Computed values

With r²SCAN, we obtain for the Pd5CoSb3(102) surface (Amm2, no. 38) (non-spin-polarized) a surface energy σ of 0.83 J/m².
Calculations on Co2ClF3 (P-1, no. 2) with r2SCAN+U+rVV10 (remark: the magnetic order is undecided) yield a max. atomic moment of 2.63 Bohr magnetons, a magnetisation μ_0M of 0.21 T and an energy of the lowest non-ferromagnetic order relative to the ferromagnetic state of -9 meV per magnetic atom.
Calculations on Rh3La2C2 (P2/m, no. 10) with r²SCAN yield a ρ_calc of 8.09 g/cm³, a decomposition energy ΔE_d (compound minus competing phases) of 151 meV per atom, a cohesive energy of 6.05 eV/atom and a density of states at the Fermi energy of 0.37 per eV per atom.
With r²SCAN, we obtain for the NbRuLi2O6(01-15) surface (R-3, no. 148) a surface energy σ of 0.86 J/m².
With r2SCAN+rVV10, we obtain for GeV3OS4 (P2/m, no. 10) (remark: the magnetic order is undecided) a max. atomic moment of 2.09 Bohr magnetons, a magnetisation μ_0M of 0.24 T, an abs(P(E_F)) of 47 % and an energy of the lowest non-ferromagnetic order relative to the ferromagnetic state of -35 meV per magnetic atom.
With GGA-PBEsol, we obtain for Al3NiMn4Ti2 (R-3m, no. 166) a ρ_calc of 6.08 g/cm³, a decomposition energy ΔE_d (compound minus competing phases) of 52 meV per atom and a density of states at the Fermi energy of 0.60 per eV per atom.
Calculations on In4CdAs4Te (I-4, no. 82) with r2SCAN+rVV10 yield an average volume per atom of 29.4 Å3/atom.
Calculations on Ta3CN (P3m1, no. 156) with r²SCAN yield a bulk modulus K of 289 GPa.